{"formula": "C6H22F4N2Sn", "sg": "P-1", "xc": "r2SCAN+D3(BJ)", "calculated density [g/cc]": 1.778, "nearest-neighbor distance averaged over all atoms [angstrom]": 1.171, "unit cell dimension a [angstrom]": 6.245, "c [angstrom]": 8.591, "mean first-shell distance at the F site [angstrom]": 1.630}